According to r2SCAN on r2SCAN+rVV10 geometries, a Cl atom (bonded to W) of intact adsorbed WOCl4 on pristine iridium (111) substrate (0.98 nm⁻² coverage) (remark: partly dissociated, with a bond stretched by over 18%; at best metastable, as a reacted form is lower; a charge-transfer final state, so the main line may lie higher) has a net Bader charge of the core-ionized chlorine atom, core-hole charge included of 0.05 e and a gain in QTAIM electron population of the adsorbate due to the core hole (exaggerates the charge transfer) of 0.87.